Relaxed structures from a DFT study of C on S's site beside C on S's site across the layer in free-standing monolayer 2H-WS2

They can include metastable forms and reference structures, such as a clean host or a free molecule. Learned potentials proposed many of the starting structures, and made any amorphous part.

A slab (C2S70W36, net moment 2 μB), relaxed in HSE06:
108
Lattice="18.9535 0 0 -9.4768 16.4142 0 0 0 19" pbc="T T F"
S 3.14 1.818 7.949
S 6.317 1.822 7.941
S 9.477 1.822 7.941
S 12.637 1.822 7.94
S 15.814 1.818 7.948
S -1.572 4.577 7.923
S 1.573 4.577 7.924
S 4.733 4.559 7.947
S 7.896 4.557 7.943
S 11.058 4.557 7.942
S 14.221 4.559 7.946
S -3.159 7.305 7.94
S 0 7.303 7.945
S 3.16 7.305 7.941
S 6.318 7.293 7.942
S 9.477 7.292 7.942
S 12.636 7.293 7.942
S -4.738 10.032 7.941
S -1.579 10.036 7.941
S 1.579 10.036 7.941
S 4.739 10.032 7.941
S 7.897 10.027 7.942
S 11.057 10.027 7.942
S -6.316 12.763 7.94
S -3.157 12.766 7.941
S 0 12.768 7.941
S 3.157 12.766 7.941
S 6.316 12.763 7.94
S 9.477 12.761 7.944
S -7.891 15.503 7.931
S -4.73 15.495 7.94
S -1.578 15.502 7.942
S 1.578 15.502 7.941
S 4.73 15.495 7.939
S 7.892 15.503 7.931
C 0.001 1.806 8.646
W 6.32 0.001 9.5
W 9.477 0 9.5
W 12.634 0 9.5
W 4.735 2.727 9.501
W 7.897 2.733 9.5
W 11.057 2.733 9.5
W 14.219 2.726 9.499
W -1.575 2.787 9.499
W 1.576 2.787 9.5
W -3.156 5.484 9.5
W 0 5.474 9.5
W 3.157 5.484 9.5
W 6.316 5.47 9.5
W 9.477 5.468 9.5
W 12.638 5.47 9.5
W -4.739 8.21 9.5
W -1.581 8.216 9.5
W 1.582 8.216 9.5
W 4.739 8.21 9.5
W 7.897 8.204 9.5
W 11.057 8.204 9.5
W -6.316 10.941 9.5
W -3.159 10.944 9.5
W 0 10.946 9.5
W 3.159 10.944 9.5
W 6.317 10.941 9.5
W 9.477 10.938 9.5
W -7.894 13.672 9.5
W -4.737 13.675 9.5
W -1.578 13.679 9.5
W 1.579 13.679 9.5
W 4.737 13.674 9.5
W 7.895 13.672 9.499
W -6.308 16.395 9.5
W 6.308 16.395 9.499
W 9.477 16.392 9.5
C 0 1.806 10.354
S 3.14 1.818 11.052
S 6.317 1.822 11.059
S 9.477 1.822 11.059
S 12.637 1.822 11.059
S 15.814 1.817 11.051
S -1.572 4.577 11.076
S 1.572 4.577 11.077
S 4.733 4.559 11.054
S 7.896 4.557 11.058
S 11.058 4.557 11.057
S 14.221 4.559 11.053
S -3.159 7.305 11.059
S 0 7.303 11.056
S 3.16 7.305 11.06
S 6.318 7.293 11.058
S 9.477 7.292 11.058
S 12.636 7.293 11.058
S -4.738 10.032 11.059
S -1.579 10.036 11.059
S 1.579 10.036 11.06
S 4.739 10.032 11.059
S 7.897 10.027 11.058
S 11.057 10.027 11.058
S -6.316 12.763 11.06
S -3.157 12.766 11.059
S 0 12.768 11.059
S 3.158 12.766 11.059
S 6.316 12.763 11.06
S 9.477 12.761 11.055
S -7.892 15.503 11.068
S -4.73 15.495 11.06
S -1.578 15.502 11.059
S 1.579 15.502 11.058
S 4.731 15.495 11.06
S 7.892 15.503 11.068

A slab (C2S70W36, charge +2), relaxed in HSE06:
108
Lattice="18.9535 0 0 -9.4768 16.4142 0 0 0 19" pbc="T T F"
S 6.321 1.823 7.945
S 9.477 1.819 7.936
S 12.634 1.823 7.945
S -1.574 4.592 7.919
S 1.575 4.592 7.918
S 4.737 4.561 7.945
S 7.897 4.556 7.942
S 11.057 4.556 7.942
S 14.218 4.56 7.946
S -3.161 7.312 7.945
S 0.001 7.306 7.947
S 3.162 7.312 7.945
S 6.322 7.295 7.94
S 9.477 7.29 7.938
S 12.632 7.295 7.94
S -4.739 10.03 7.937
S -1.579 10.039 7.937
S 1.58 10.039 7.937
S 4.739 10.03 7.937
S 7.897 10.026 7.941
S 11.058 10.026 7.941
S -6.313 12.757 7.942
S -3.151 12.761 7.94
S 0 12.765 7.937
S 3.152 12.762 7.94
S 6.313 12.757 7.943
S 9.477 12.761 7.945
S -7.874 15.503 7.941
S -4.712 15.484 7.934
S -1.574 15.499 7.94
S 1.575 15.499 7.94
S 4.713 15.484 7.935
S 7.874 15.503 7.941
S 3.132 1.812 7.963
S 15.822 1.811 7.964
C 0.001 1.793 8.636
W 6.324 -0.001 9.5
W 9.477 0 9.5
W 12.63 -0.001 9.5
W 4.723 2.72 9.5
W 7.905 2.731 9.5
W 11.049 2.731 9.5
W 14.231 2.719 9.501
W -1.549 2.816 9.501
W 1.55 2.817 9.5
W -3.164 5.482 9.5
W 0.001 5.465 9.5
W 3.165 5.482 9.5
W 6.316 5.472 9.5
W 9.477 5.469 9.5
W 12.639 5.472 9.5
W -1.581 8.224 9.5
W 1.582 8.224 9.5
W 4.745 8.212 9.5
W 7.902 8.202 9.5
W 11.053 8.202 9.5
W 14.21 8.212 9.5
W -6.313 10.936 9.5
W -3.16 10.941 9.5
W 0 10.946 9.5
W 3.16 10.941 9.5
W 6.314 10.936 9.501
W 9.477 10.939 9.501
W -7.891 13.676 9.5
W -4.732 13.669 9.5
W -1.573 13.675 9.5
W 1.574 13.675 9.5
W 4.733 13.669 9.501
W 7.892 13.676 9.501
W -6.279 16.382 9.5
W 6.28 16.382 9.501
W 9.477 16.393 9.501
C 0.001 1.793 10.365
S 3.132 1.812 11.037
S 15.822 1.812 11.038
S 6.32 1.823 11.055
S 9.477 1.819 11.064
S 12.634 1.823 11.056
S -1.574 4.592 11.082
S 1.576 4.592 11.082
S 4.737 4.561 11.055
S 7.897 4.556 11.058
S 11.057 4.556 11.059
S 14.218 4.56 11.055
S -3.161 7.312 11.055
S 0.001 7.305 11.054
S 3.162 7.312 11.055
S 6.322 7.294 11.061
S 9.477 7.29 11.062
S 12.632 7.295 11.061
S -4.738 10.03 11.063
S -1.579 10.039 11.063
S 1.58 10.039 11.063
S 4.739 10.03 11.063
S 7.897 10.026 11.06
S 11.058 10.026 11.06
S -6.312 12.757 11.058
S -3.151 12.762 11.061
S 0 12.765 11.063
S 3.152 12.761 11.061
S 6.313 12.757 11.058
S 9.477 12.761 11.056
S -7.873 15.503 11.06
S -4.712 15.484 11.066
S -1.575 15.5 11.06
S 1.575 15.499 11.06
S 4.713 15.484 11.066
S 7.874 15.503 11.061

A slab (C2S70W36, charge -1, net moment 1 μB), relaxed in r2SCAN+rVV10:
108
Lattice="19.0199 0 0 -9.5099 16.4717 0 0 0 19" pbc="T T F"
S 3.164 1.825 7.93
S 6.343 1.825 7.934
S 9.51 1.828 7.937
S 12.678 1.825 7.934
S 15.856 1.824 7.93
S -1.577 4.572 7.93
S 1.578 4.572 7.93
S 4.75 4.572 7.944
S 7.924 4.573 7.937
S 11.097 4.573 7.937
S 14.271 4.572 7.944
S -3.167 7.324 7.934
S 0 7.324 7.938
S 3.168 7.324 7.934
S 6.339 7.32 7.937
S 9.51 7.32 7.939
S 12.682 7.32 7.937
S -4.753 10.066 7.938
S -1.584 10.067 7.936
S 1.585 10.067 7.936
S 4.754 10.066 7.938
S 7.925 10.067 7.937
S 11.096 10.067 7.937
S -6.335 12.811 7.934
S -3.167 12.81 7.936
S 0 12.811 7.937
S 3.168 12.81 7.936
S 6.336 12.811 7.934
S 9.51 12.817 7.944
S -7.923 15.564 7.93
S -4.751 15.554 7.938
S -1.583 15.554 7.936
S 1.584 15.554 7.936
S 4.752 15.554 7.938
S 7.924 15.564 7.93
C 0 1.83 8.631
W 4.76 2.732 9.499
W 7.924 2.742 9.499
W 11.097 2.742 9.499
W 14.261 2.732 9.5
W 1.595 2.751 9.5
W 17.425 2.75 9.5
W -3.161 5.5 9.5
W 0 5.493 9.5
W 3.162 5.5 9.499
W 6.339 5.489 9.499
W 9.51 5.488 9.499
W 12.681 5.489 9.499
W -4.751 8.236 9.499
W -1.586 8.239 9.5
W 1.586 8.239 9.499
W 4.752 8.236 9.499
W 7.924 8.236 9.499
W 11.097 8.236 9.499
W -6.338 10.983 9.499
W -3.167 10.982 9.499
W 0 10.981 9.499
W 3.168 10.982 9.499
W 6.338 10.983 9.499
W 9.51 10.982 9.499
W -7.912 13.728 9.5
W -4.751 13.723 9.499
W -1.584 13.725 9.499
W 1.584 13.725 9.499
W 4.752 13.723 9.499
W 7.912 13.728 9.5
W -6.336 16.469 9.5
W -3.165 16.47 9.499
W 0 16.468 9.499
W 3.166 16.47 9.499
W 6.337 16.469 9.5
W 9.51 16.46 9.501
C 0 1.83 10.371
S 3.165 1.825 11.07
S 6.343 1.825 11.064
S 9.51 1.828 11.06
S 12.678 1.825 11.065
S 15.856 1.824 11.07
S -1.577 4.572 11.07
S 1.578 4.572 11.07
S 4.75 4.572 11.054
S 7.924 4.573 11.061
S 11.096 4.573 11.061
S 14.27 4.572 11.055
S -3.167 7.325 11.065
S 0 7.324 11.061
S 3.168 7.324 11.065
S 6.339 7.32 11.061
S 9.51 7.32 11.059
S 12.682 7.32 11.061
S -4.753 10.066 11.061
S -1.584 10.068 11.063
S 1.585 10.068 11.063
S 4.754 10.066 11.061
S 7.925 10.067 11.061
S 11.096 10.067 11.061
S -6.334 12.811 11.065
S -3.167 12.81 11.063
S 0 12.811 11.062
S 3.168 12.81 11.063
S 6.335 12.811 11.065
S 9.51 12.816 11.055
S -7.923 15.563 11.07
S -4.751 15.554 11.061
S -1.583 15.554 11.062
S 1.584 15.554 11.063
S 4.752 15.554 11.061
S 7.924 15.563 11.07

A slab (C2S70W36, charge -1, net moment 1 μB), relaxed in HSE06:
108
Lattice="18.9535 0 0 -9.4768 16.4142 0 0 0 19" pbc="T T F"
S 3.156 1.819 7.935
S 6.321 1.82 7.941
S 9.477 1.823 7.945
S 12.633 1.82 7.94
S 15.799 1.819 7.934
S -1.573 4.558 7.934
S 1.573 4.56 7.935
S 7.896 4.558 7.945
S 11.057 4.558 7.945
S -3.156 7.299 7.94
S 0 7.299 7.944
S 3.157 7.299 7.941
S 6.316 7.295 7.945
S 9.477 7.295 7.946
S 12.637 7.295 7.944
S -4.737 10.031 7.944
S -1.579 10.033 7.943
S 1.579 10.033 7.942
S 4.737 10.031 7.944
S 7.897 10.032 7.944
S 11.057 10.032 7.944
S -6.312 12.765 7.94
S -3.157 12.766 7.942
S 0 12.766 7.944
S 3.157 12.766 7.942
S 6.313 12.765 7.939
S 9.477 12.772 7.95
S -7.894 15.508 7.934
S -4.735 15.5 7.944
S -1.578 15.501 7.943
S 1.578 15.501 7.943
S 4.735 15.5 7.943
S 7.894 15.508 7.934
S 4.734 4.557 7.952
S 14.219 4.557 7.951
C 0 1.824 8.633
W 6.322 -0.001 9.502
W 12.632 -0.001 9.501
W 15.791 -0.001 9.499
W 1.591 2.742 9.5
W 4.744 2.723 9.502
W 7.896 2.733 9.502
W 11.058 2.733 9.502
W 14.21 2.724 9.501
W 17.364 2.741 9.5
W -3.151 5.481 9.501
W 0 5.474 9.501
W 3.151 5.482 9.502
W 6.317 5.471 9.502
W 9.477 5.469 9.502
W 12.636 5.471 9.502
W -4.735 8.207 9.501
W -1.58 8.211 9.501
W 1.581 8.211 9.501
W 4.736 8.207 9.502
W 7.896 8.208 9.502
W 11.058 8.208 9.502
W -6.316 10.945 9.501
W -3.157 10.944 9.501
W 0 10.943 9.501
W 3.157 10.944 9.501
W 6.316 10.945 9.501
W 9.477 10.944 9.501
W -7.884 13.68 9.5
W -4.735 13.675 9.501
W -1.579 13.678 9.502
W 1.579 13.678 9.501
W 4.736 13.675 9.5
W 7.884 13.68 9.499
W -6.315 16.412 9.5
W 0 16.412 9.502
W 9.477 16.401 9.499
C 0.001 1.824 10.366
S 3.154 1.818 11.066
S 6.321 1.819 11.063
S 9.477 1.822 11.059
S 12.634 1.82 11.062
S 15.799 1.818 11.066
S -1.573 4.557 11.066
S 1.573 4.558 11.066
S 4.733 4.556 11.052
S 7.896 4.558 11.06
S 11.057 4.558 11.059
S 14.22 4.557 11.051
S -3.156 7.299 11.062
S 0 7.298 11.058
S 3.157 7.299 11.063
S 6.316 7.295 11.059
S 9.477 7.295 11.058
S 12.637 7.295 11.059
S -4.737 10.031 11.058
S -1.579 10.033 11.06
S 1.579 10.033 11.06
S 4.737 10.032 11.058
S 7.897 10.033 11.058
S 11.057 10.033 11.058
S -6.313 12.766 11.061
S -3.157 12.766 11.06
S 0 12.766 11.059
S 3.157 12.766 11.06
S 6.313 12.766 11.061
S 9.477 12.773 11.05
S -7.895 15.508 11.065
S -4.736 15.5 11.058
S -1.578 15.5 11.06
S 1.579 15.501 11.06
S 4.736 15.5 11.057
S 7.894 15.508 11.065

A slab (C2S70W36, charge -2), relaxed in r2SCAN+rVV10:
108
Lattice="19.0199 0 0 -9.5099 16.4717 0 0 0 19" pbc="T T F"
S 3.158 1.836 7.924
S 6.339 1.826 7.933
S 9.51 1.826 7.94
S 12.681 1.826 7.932
S 15.862 1.836 7.923
S -1.584 4.561 7.923
S 1.585 4.561 7.923
S 4.754 4.574 7.946
S 7.924 4.572 7.939
S 11.096 4.572 7.938
S 14.266 4.574 7.945
S -3.166 7.321 7.933
S 0 7.309 7.941
S 3.166 7.321 7.933
S 6.337 7.321 7.939
S 9.51 7.32 7.941
S 12.683 7.321 7.938
S -4.753 10.067 7.94
S -1.583 10.064 7.938
S 1.583 10.063 7.938
S 4.752 10.066 7.94
S 7.923 10.067 7.938
S 11.097 10.067 7.938
S -6.337 12.813 7.933
S -3.17 12.813 7.938
S 0 12.81 7.939
S 3.17 12.812 7.938
S 6.337 12.813 7.932
S 9.51 12.812 7.945
S -7.937 15.563 7.923
S -4.764 15.561 7.941
S -1.587 15.555 7.938
S 1.587 15.555 7.938
S 4.764 15.561 7.94
S 7.937 15.563 7.923
C 0 1.83 8.642
W 3.158 0.006 9.5
W 6.339 0 9.5
W 12.681 0 9.5
W 15.862 0.006 9.499
W 4.762 2.737 9.501
W 7.922 2.74 9.5
W 11.098 2.739 9.5
W 14.258 2.736 9.5
W 1.596 2.752 9.5
W 17.423 2.751 9.5
W -3.166 5.499 9.5
W 0 5.476 9.5
W 3.166 5.499 9.501
W 6.341 5.491 9.5
W 9.51 5.486 9.5
W 12.679 5.49 9.5
W -4.749 8.235 9.5
W -1.585 8.233 9.5
W 1.585 8.233 9.5
W 4.749 8.235 9.5
W 7.922 8.237 9.5
W 11.098 8.237 9.5
W -6.337 10.986 9.5
W -3.167 10.982 9.5
W 0 10.98 9.5
W 3.167 10.982 9.5
W 6.337 10.985 9.5
W 9.51 10.979 9.5
W -7.915 13.724 9.5
W -4.757 13.726 9.5
W -1.585 13.726 9.5
W 1.585 13.726 9.5
W 4.757 13.726 9.5
W 7.915 13.724 9.5
W 0 16.467 9.5
W 9.51 16.458 9.5
C 0 1.83 10.359
S 3.158 1.836 11.077
S 6.339 1.826 11.068
S 9.51 1.826 11.06
S 12.681 1.825 11.067
S 15.862 1.835 11.077
S -1.585 4.561 11.077
S 1.584 4.561 11.077
S 4.754 4.574 11.055
S 7.925 4.572 11.062
S 11.096 4.572 11.061
S 14.266 4.574 11.054
S -3.167 7.321 11.068
S 0 7.309 11.06
S 3.166 7.321 11.068
S 6.338 7.321 11.062
S 9.51 7.32 11.059
S 12.682 7.321 11.061
S -4.753 10.067 11.061
S -1.584 10.064 11.063
S 1.583 10.064 11.063
S 4.752 10.067 11.061
S 7.923 10.067 11.061
S 11.097 10.067 11.062
S -6.338 12.813 11.068
S -3.17 12.813 11.063
S 0 12.81 11.061
S 3.17 12.813 11.062
S 6.337 12.813 11.067
S 9.51 12.812 11.055
S -7.937 15.563 11.077
S -4.764 15.561 11.06
S -1.587 15.555 11.062
S 1.587 15.555 11.062
S 4.764 15.561 11.059
S 7.936 15.563 11.077

A slab (C2S70W36, charge -2), relaxed in HSE06:
108
Lattice="18.9535 0 0 -9.4768 16.4142 0 0 0 19" pbc="T T F"
S 3.149 1.831 7.927
S 6.318 1.82 7.937
S 9.477 1.821 7.943
S 12.636 1.82 7.937
S 15.804 1.831 7.927
S -1.581 4.547 7.927
S 1.581 4.548 7.927
S 4.739 4.559 7.949
S 7.897 4.557 7.942
S 11.056 4.557 7.942
S 14.215 4.559 7.949
S -3.156 7.296 7.936
S 0 7.283 7.945
S 3.156 7.296 7.936
S 6.316 7.296 7.942
S 9.477 7.295 7.944
S 12.638 7.296 7.942
S -4.736 10.032 7.943
S -1.578 10.029 7.941
S 1.578 10.029 7.941
S 4.736 10.032 7.943
S 7.895 10.032 7.942
S 11.058 10.032 7.942
S -6.315 12.768 7.937
S -3.16 12.769 7.941
S 0 12.766 7.942
S 3.16 12.769 7.942
S 6.315 12.768 7.937
S 9.477 12.766 7.95
S -7.909 15.507 7.927
S -4.749 15.508 7.946
S -1.582 15.502 7.941
S 1.582 15.502 7.942
S 4.749 15.508 7.946
S 7.909 15.507 7.928
C 0 1.824 8.655
W 3.146 0.007 9.5
W 6.317 0.001 9.499
W 12.637 0.001 9.499
W 15.807 0.007 9.5
W 1.595 2.745 9.5
W 4.747 2.729 9.5
W 7.895 2.731 9.499
W 11.059 2.731 9.499
W 14.207 2.729 9.5
W 17.359 2.744 9.5
W -3.157 5.482 9.499
W 0 5.456 9.5
W 3.158 5.482 9.499
W 6.321 5.473 9.499
W 9.477 5.468 9.499
W 12.633 5.473 9.499
W -4.733 8.207 9.499
W -1.58 8.205 9.499
W 1.58 8.205 9.499
W 4.734 8.207 9.499
W 7.895 8.208 9.499
W 11.059 8.208 9.499
W -6.315 10.947 9.499
W -3.156 10.944 9.499
W 0 10.942 9.499
W 3.156 10.944 9.499
W 6.315 10.947 9.499
W 9.477 10.94 9.499
W -7.887 13.674 9.5
W -4.74 13.679 9.499
W -1.58 13.679 9.499
W 1.58 13.679 9.499
W 4.74 13.679 9.5
W 7.888 13.674 9.5
W 0 16.411 9.499
W 9.477 16.397 9.501
C 0 1.824 10.347
S 4.739 4.56 11.049
S 14.215 4.56 11.049
S 9.477 12.766 11.05
S 3.15 1.831 11.073
S 6.318 1.82 11.062
S 9.477 1.821 11.055
S 12.636 1.82 11.062
S 15.804 1.831 11.073
S -1.581 4.548 11.073
S 1.582 4.548 11.073
S 7.898 4.557 11.056
S 11.056 4.557 11.056
S -3.156 7.297 11.062
S 0 7.284 11.053
S 3.156 7.297 11.062
S 6.316 7.296 11.056
S 9.477 7.295 11.054
S 12.638 7.296 11.056
S -4.736 10.032 11.055
S -1.578 10.029 11.056
S 1.578 10.029 11.056
S 4.736 10.032 11.055
S 7.895 10.032 11.056
S 11.059 10.032 11.056
S -6.315 12.768 11.062
S -3.159 12.768 11.057
S 0 12.766 11.055
S 3.159 12.768 11.057
S 6.315 12.768 11.062
S -7.908 15.506 11.073
S -4.748 15.508 11.054
S -1.581 15.501 11.057
S 1.582 15.501 11.057
S 4.748 15.508 11.054
S 7.908 15.506 11.073

A slab (C2S70W36, charge +2), relaxed in rev-vdW-DF2:
108
Lattice="19.0394 0 0 -9.5197 16.4886 0 0 0 19" pbc="T T F"
S 3.151 1.822 7.937
S 6.351 1.831 7.928
S 9.52 1.826 7.918
S 12.688 1.832 7.927
S 15.888 1.822 7.937
S -1.582 4.608 7.908
S 1.581 4.607 7.909
S 4.758 4.579 7.93
S 7.931 4.577 7.924
S 11.108 4.577 7.924
S 14.281 4.579 7.93
S -3.174 7.344 7.928
S 0 7.34 7.928
S 3.174 7.344 7.928
S 6.351 7.329 7.923
S 9.52 7.322 7.92
S 12.688 7.329 7.922
S -4.761 10.075 7.92
S -1.588 10.086 7.92
S 1.588 10.087 7.92
S 4.761 10.076 7.92
S 7.931 10.073 7.923
S 11.108 10.073 7.923
S -6.342 12.818 7.924
S -3.166 12.822 7.922
S 0 12.822 7.92
S 3.166 12.822 7.922
S 6.343 12.818 7.924
S 9.52 12.82 7.928
S -7.913 15.575 7.922
S -4.74 15.557 7.919
S -1.584 15.571 7.923
S 1.584 15.571 7.923
S 4.74 15.557 7.918
S 7.914 15.577 7.922
C -0.003 1.81 8.615
W 6.352 0 9.5
W 9.52 -0.001 9.5
W 12.689 0 9.5
W 4.746 2.729 9.5
W 7.943 2.743 9.5
W 11.097 2.744 9.5
W 14.293 2.73 9.5
W -1.568 2.805 9.499
W 1.568 2.804 9.5
W -3.176 5.506 9.5
W -0.001 5.497 9.5
W 3.174 5.505 9.5
W 6.345 5.499 9.5
W 9.519 5.493 9.5
W 12.694 5.499 9.5
W 4.764 8.249 9.5
W 7.939 8.241 9.5
W 11.1 8.241 9.5
W 14.275 8.249 9.5
W -1.588 8.262 9.5
W 1.588 8.263 9.5
W -6.342 10.989 9.5
W -3.176 10.992 9.5
W 0 10.995 9.5
W 3.176 10.992 9.5
W 6.342 10.989 9.5
W 9.52 10.987 9.5
W -7.927 13.742 9.5
W -4.755 13.731 9.5
W -1.58 13.739 9.5
W 1.58 13.739 9.5
W 4.756 13.732 9.5
W 7.927 13.743 9.5
W -6.319 16.467 9.5
W 6.318 16.467 9.5
W 9.521 16.47 9.499
C -0.001 1.811 10.384
S 3.151 1.822 11.063
S 6.351 1.831 11.073
S 9.52 1.826 11.083
S 12.689 1.832 11.073
S 15.889 1.822 11.062
S -1.582 4.608 11.092
S 1.581 4.607 11.091
S 4.758 4.579 11.07
S 7.931 4.577 11.076
S 11.108 4.577 11.076
S 14.281 4.579 11.071
S -3.174 7.344 11.073
S 0 7.339 11.073
S 3.174 7.344 11.072
S 6.351 7.329 11.078
S 9.52 7.322 11.08
S 12.688 7.329 11.078
S -4.761 10.076 11.08
S -1.588 10.086 11.081
S 1.588 10.087 11.081
S 4.761 10.076 11.081
S 7.931 10.074 11.077
S 11.108 10.073 11.077
S -6.342 12.818 11.076
S -3.166 12.822 11.078
S 0 12.822 11.081
S 3.166 12.823 11.078
S 6.343 12.819 11.076
S 9.52 12.82 11.071
S -7.913 15.576 11.078
S -4.74 15.557 11.082
S -1.584 15.571 11.078
S 1.584 15.571 11.078
S 4.74 15.557 11.082
S 7.915 15.577 11.077

A slab (C2S160W81, charge +2), relaxed in r2SCAN+rVV10:
243
Lattice="28.5298 0 0 -14.2649 24.7075 0 0 0 19" pbc="T T F"
S 3.154 1.818 7.949
S 6.348 1.827 7.94
S 9.517 1.827 7.935
S 12.681 1.831 7.936
S 15.849 1.831 7.936
S 19.013 1.828 7.935
S 22.182 1.828 7.94
S 25.376 1.818 7.949
S -1.578 4.597 7.928
S 1.577 4.596 7.928
S 4.751 4.575 7.946
S 7.924 4.574 7.938
S 11.097 4.577 7.936
S 14.265 4.575 7.934
S 17.433 4.577 7.936
S 20.606 4.574 7.938
S 23.779 4.575 7.946
S -3.171 7.339 7.94
S 0 7.339 7.941
S 3.17 7.339 7.94
S 6.342 7.325 7.936
S 9.511 7.319 7.935
S 12.679 7.322 7.936
S 15.851 7.322 7.936
S 19.018 7.32 7.935
S 22.188 7.325 7.936
S -4.759 10.074 7.935
S -1.587 10.082 7.934
S 1.586 10.082 7.934
S 4.758 10.074 7.935
S 7.925 10.067 7.936
S 11.097 10.066 7.936
S 14.265 10.064 7.935
S 17.433 10.066 7.936
S 20.604 10.067 7.936
S -6.343 12.815 7.935
S -3.17 12.818 7.936
S 0 12.818 7.935
S 3.17 12.818 7.936
S 6.343 12.815 7.935
S 9.511 12.809 7.935
S 12.679 12.81 7.936
S 15.851 12.81 7.936
S 19.018 12.809 7.935
S -7.924 15.555 7.936
S -4.755 15.556 7.935
S -1.586 15.561 7.935
S 1.586 15.561 7.935
S 4.755 15.556 7.935
S 7.924 15.555 7.936
S 11.097 15.555 7.936
S 14.265 15.552 7.936
S 17.433 15.555 7.936
S -9.506 18.294 7.936
S -6.339 18.299 7.935
S -3.167 18.302 7.936
S 0 18.301 7.935
S 3.168 18.303 7.936
S 6.339 18.299 7.935
S 9.506 18.294 7.935
S 12.678 18.299 7.937
S 15.852 18.299 7.937
S -11.087 21.037 7.938
S -7.914 21.04 7.936
S -4.749 21.042 7.935
S -1.584 21.047 7.935
S 1.585 21.047 7.935
S 4.749 21.042 7.935
S 7.914 21.04 7.936
S 11.087 21.037 7.938
S 14.265 21.045 7.945
S -12.663 23.794 7.938
S -9.487 23.776 7.936
S -6.33 23.787 7.936
S -3.164 23.792 7.936
S 0 23.791 7.934
S 3.165 23.793 7.936
S 6.33 23.787 7.936
S 9.487 23.776 7.936
S 12.663 23.796 7.938
C -0.001 1.814 8.627
W 6.353 -0.001 9.5
W 9.515 -0.002 9.499
W 12.684 0 9.499
W 15.845 0 9.499
W 19.015 -0.002 9.499
W 22.177 -0.001 9.5
W 4.747 2.725 9.5
W 7.935 2.741 9.499
W 11.096 2.747 9.499
W 14.265 2.746 9.499
W 17.434 2.747 9.499
W 20.594 2.741 9.499
W 23.782 2.725 9.5
W -1.572 2.785 9.5
W 1.572 2.784 9.5
W -3.167 5.506 9.5
W -0.001 5.5 9.5
W 3.166 5.506 9.5
W 6.338 5.495 9.499
W 9.509 5.49 9.499
W 12.683 5.491 9.499
W 15.847 5.491 9.499
W 19.021 5.49 9.499
W 22.191 5.495 9.5
W -4.758 8.245 9.499
W 4.758 8.245 9.499
W 7.929 8.235 9.499
W 11.094 8.237 9.499
W 14.265 8.235 9.499
W 17.435 8.237 9.499
W 20.6 8.235 9.499
W -1.587 8.257 9.5
W 1.587 8.257 9.499
W -6.342 10.987 9.499
W -3.174 10.989 9.499
W 0 10.991 9.499
W 3.174 10.989 9.499
W 6.342 10.987 9.499
W 9.511 10.98 9.499
W 12.682 10.98 9.499
W 15.847 10.98 9.499
W 19.019 10.98 9.499
W -4.756 13.728 9.499
W -1.584 13.732 9.499
W 1.584 13.732 9.499
W 4.756 13.728 9.499
W 7.928 13.726 9.499
W 11.094 13.725 9.499
W 14.265 13.723 9.5
W 17.435 13.725 9.5
W 20.602 13.726 9.499
W -6.338 16.471 9.499
W -3.172 16.473 9.499
W 0 16.473 9.499
W 3.172 16.473 9.499
W 6.338 16.471 9.499
W 9.51 16.466 9.5
W 12.681 16.469 9.5
W 15.848 16.469 9.5
W 19.02 16.466 9.5
W -11.089 19.209 9.5
W -7.922 19.212 9.5
W -4.754 19.214 9.499
W -1.582 19.218 9.499
W 1.582 19.218 9.499
W 4.754 19.214 9.499
W 7.922 19.212 9.5
W 11.089 19.209 9.5
W 14.265 19.213 9.5
W -9.501 21.949 9.5
W 9.502 21.949 9.5
W -12.667 21.962 9.5
W -6.33 21.956 9.5
W -3.168 21.962 9.499
W 0 21.962 9.499
W 3.168 21.962 9.499
W 6.33 21.957 9.5
W 12.667 21.962 9.5
W -11.068 24.685 9.5
W 11.067 24.685 9.5
W 14.266 24.695 9.5
C -0.001 1.814 10.373
S 3.155 1.818 11.051
S 6.348 1.827 11.059
S 9.517 1.827 11.064
S 12.681 1.831 11.062
S 15.849 1.831 11.062
S 19.013 1.828 11.064
S 22.182 1.828 11.059
S 25.375 1.818 11.051
S -1.578 4.598 11.072
S 1.577 4.597 11.071
S 4.751 4.575 11.053
S 7.924 4.574 11.061
S 11.097 4.577 11.062
S 14.265 4.575 11.064
S 17.433 4.577 11.062
S 20.605 4.574 11.061
S 23.778 4.576 11.053
S -3.171 7.34 11.059
S 0 7.339 11.058
S 3.17 7.34 11.059
S 6.342 7.325 11.062
S 9.511 7.319 11.063
S 12.679 7.321 11.062
S 15.851 7.321 11.062
S 19.018 7.32 11.063
S 22.188 7.325 11.062
S -4.759 10.074 11.063
S -1.587 10.082 11.065
S 1.586 10.082 11.065
S 4.758 10.074 11.063
S 7.925 10.067 11.062
S 11.097 10.066 11.063
S 14.265 10.064 11.063
S 17.433 10.066 11.063
S 20.604 10.067 11.062
S -6.343 12.815 11.063
S -3.17 12.818 11.063
S 0 12.819 11.063
S 3.17 12.818 11.063
S 6.343 12.815 11.063
S 9.511 12.809 11.063
S 12.679 12.81 11.063
S 15.851 12.81 11.063
S 19.018 12.809 11.063
S -7.923 15.555 11.063
S -4.755 15.556 11.064
S -1.586 15.561 11.063
S 1.586 15.561 11.063
S 4.755 15.556 11.064
S 7.923 15.555 11.063
S 11.097 15.554 11.063
S 14.265 15.552 11.063
S 17.433 15.554 11.063
S -9.506 18.294 11.064
S -6.338 18.299 11.064
S -3.167 18.302 11.063
S 0 18.301 11.064
S 3.167 18.303 11.063
S 6.338 18.299 11.064
S 9.506 18.294 11.064
S 12.678 18.299 11.063
S 15.852 18.298 11.063
S -11.087 21.037 11.062
S -7.914 21.04 11.064
S -4.749 21.042 11.064
S -1.584 21.047 11.063
S 1.585 21.047 11.063
S 4.749 21.042 11.064
S 7.914 21.04 11.064
S 11.087 21.037 11.062
S 14.265 21.045 11.056
S -12.663 23.795 11.063
S -9.487 23.776 11.064
S -6.33 23.787 11.063
S -3.164 23.792 11.062
S 0 23.791 11.064
S 3.164 23.793 11.062
S 6.33 23.787 11.063
S 9.486 23.776 11.064
S 12.663 23.795 11.062
